Simulation summary

| Compound | Symmetry | System | Theory | Remark | Result |
|---|---|---|---|---|---|
| hydroxyl-covered monoclinic HfO₂(1̄11) with OH densities of 2.3 nm⁻² (terminal) and 2.3 nm⁻² (bridging) | - | F atom (bonded to C; F-C 1.36 Å; one of 4 alike) of intact adsorbed hexafluorobutadiene, adsorbed at an areal density of 0.76/nm² | r2SCAN ΔSCF on r2SCAN+rVV10 geometries | its lab check passed, but had no case like this; a bond of the surface opens | F 1s XPS binding energy referred to the vacuum level of the surface before adsorption and calibrated to a single measured peak 691.66 eV |
| amorphous In-Ga mixed oxide with a molar In-to-Ga ratio of 3:1 | - | O atom (bonded to 3 In; 2.96 Å from the defect) at an O vacancy (charge 0; the missing O was bonded to 4 In; nearest metals In at 1.9 Å, In at 2.1 Å, In at 2.3 Å, In at 3.0 Å and Ga at 3.2 Å) | LAK on r2SCAN geometries | such values missed their lab check; a learned potential made the glass; it may ionize in a larger cell | C_Q (e²qQ/h) of ¹⁷O 4.52 MHz |
| rutile TiO2 with 1 Mg for Ti and 1 O vacancy in 8 formula units | - | lowest arrangement found, (101) film clamped to the lattice of SnO2, space group P1 | r2SCAN+rVV10 | not checked against measurements; for one orientation of the dopants | effective number of nearest neighbors around Ti 5; largest deviation of Ti from its ideal lattice site 0.45 Å; largest deviation of O from its ideal lattice site 0.20 Å |
| oxidative addition reaction W(CO)₅ + H₂O → WH(OH)(CO)₅ in the gas phase | - | - | ωB97X-D3(BJ) | - | entropy of reaction at 298 K and 1 bar -131.5 J/(mol K); zero-point energy correction to the reaction enthalpy -1.4 kJ mol⁻¹ |
| the gas-phase dissociative ionization e⁻ + RhMeCl2 → RhMeCl⁺ + Cl + 2 e⁻ | - | - | ωB97M-V//ωB97X-D3(BJ) | not checked against measurements; a ground state's spin is unsure | thermochemical threshold at 0 K 11.64 eV |
| Pd on Pt's site beside a vacancy of Se in free-standing monolayer 1T-PtSe2 | - | - | dielectric-dependent range-separated hybrid r2SCAN | - | ground-state charge for electron chemical potential at midgap 0.00 e; most positive stable charge state 1 e; most negative stable charge state -1 e |
| pseudomorphic Ti on Pd(111) | - | - | r2SCAN+rVV10 | - | lattice mismatch strain with respect to the film's own hcp (0001) (positive for a film in tension) -6.0 % |
| ZnTe | F-43m | slip by 1/2[1-10] on (111), in the glide set | PBEsol on r2SCAN geometries | not checked against measurements | γus (normal relaxation only) 2058 mJ/m² |
| Si(001)-2x1:Cl | - | reaction H2(g) + Cl* → H* + HCl(g) (exchange with a surface group; the two bonds swap partners) at a surface Si atom, lateral cell area of 2.36 nm² | ωB97M-V//r2SCAN+rVV10 with a CCSD(T) cluster correction | not checked against measurements | ΔE_ads before reaction (negative if bound) -0.04 eV; energy of the separated products relative to the separated reactants 0.70 eV; reaction energy from separated reactants to adsorbed products, before desorption 0.57 eV; desorption energy of the gaseous product 0.13 eV |
| rutile TiO₂ supercell (8 formula units) with 2 La substituting for Ti and 2 F for O | - | lowest-energy configuration found, relaxed to zero stress, space group P1, parent rutile axes with a ≤ b | PBEsol on r2SCAN+rVV10 geometries | not checked against measurements; the rutile cell is partly reconstructed | average Born effective charge of O along the a axis -2.44 e; ⟨Z*bb⟩ of O -2.59 e; Born effective charge along c averaged over all O ions -2.96 e; average Born effective charge of F along the a axis -1.44 e; ⟨Z*bb⟩ of F -1.37 e; Born effective charge along c averaged over all F ions -1.82 e |
| hydroxylated α-Al₂O₃ (0001) facet with bridge-bonded OH at a surface concentration of 15.3/nm² | - | Cl atom (in Cl2Hf; bonded to Hf; accepting an H bond from O) of the adsorbed product of the step O-H* + O-HfCl3* → (O)2HfCl2* + HCl (earlier: HfCl4 binds at O-H and loses Cl as HCl), adsorbed at an areal density of 0.73/nm² | HSE06 ΔSCF on r2SCAN+rVV10 geometries | not checked against measurements; the product may have lower forms | Cl 2p3/2 binding energy shift relative to Cl bonded to Hf in gas-phase HfCl₄ -3.38 eV |
| O₃ adsorbate on an unpassivated Si₀.₅Ge₀.₅(100) substrate, p(2×2) buckled-dimer reconstruction | - | coverage 0.82 × 10¹⁴ cm⁻², molecular state | RPBE-D3//r2SCAN+rVV10 | the same calculation in r2SCAN+rVV10 missed its lab check; one random arrangement of the alloy; at best metastable, as a reacted form is lower in r2SCAN+rVV10 | adsorption energy (negative if bound) -3.54 eV |
| pseudomorphic V on Au(110) | - | - | DFT-PBEsol | the same calculation in r2SCAN+rVV10 missed its lab check on wetting; the program warned about an electronic state | energy released per atom on forming the first monolayer from free gas-phase atoms (positive if exothermic) 4.97 eV |
| gaseous CoI(CO)⁻ | - | doublet, anion of: carbonyliodocobalt | ωB97X-D3(BJ) | - | ZPE correction 0.236 eV; lowest normal-mode frequency (harmonic) 71 cm-1; highest harmonic frequency ω_max 1967 cm-1 |
| acetic acid adsorbed on Ir(111), with a quarter layer of O in fcc hollows (2×2) | - | coverage 0.98 per nm², reacted: split into C2H3O (on Ir and O) and OH (on Ir), 1 C-O bond opened | vdW-DF2 | not checked against measurements; other products may be lower | reactive adsorption energy from the gas (negative if exothermic) -0.76 eV |
| amorphous In-Ga-Zn oxide (In:Ga:Zn = 1:4:1) | - | Ga atom (neighbours O at 1.89, 1.90 and 1.90 Å; H at 1.88 Å; nearest metal Zn at 3.00 Å; 1.66 Å from the defect) with the most spin in its sphere at an O vacancy holding one H (charge 0; as H on metal; the missing O was bonded to 2 Ga and 1 Zn; nearest metals Ga at 1.7 Å, Ga at 2.0 Å, Zn at 2.2 Å, Ga at 3.3 Å and Ga at 3.3 Å) | LAK on r2SCAN geometries | not checked against measurements; a learned potential made the glass; it may ionize in a larger cell; the isotropic part lacks core polarization; this form is never the stable one in HSE06 | isotropic average Tr(A)/3 of the ⁶⁹Ga hyperfine tensor 2607 MHz; gallium-69 principal hyperfine value of least magnitude 2553 MHz; principal ⁶⁹Ga hyperfine coupling constant of intermediate magnitude 2561 MHz; ⁶⁹Ga hyperfine principal value (largest in magnitude) 2706 MHz |